## hexafluorobutadiene adsorbed on bare TiN(111), ending in Ti, coverage 1.08 per nm², intact
rev-vdW-DF2 results
remark: at best metastable, as a reacted form is lower in r2SCAN+rVV10
shortest bond from adsorbate F to surface Ti: 2.33 Å